DFT results

| Crystal | System | Functional | Remark | A_iso(¹⁷⁷Hf) [MHz] | Axial part (A∥ − A_iso)/2 of the ¹⁷⁷Hf hyperfine tensor [MHz] |
|---|---|---|---|---|---|
| monoclinic HfO2 | N-Si pair (N_i–Si_Hf), charge +2, spin 1/2, about C1 symmetry, nucleus: Hf with 7 O at 1.99 to 2.26 Å, 3.2 Å from the atom with the most spin | PBEsol on HSE06 geometries | the isotropic part lacks core polarization | 6.49 | 1.04 |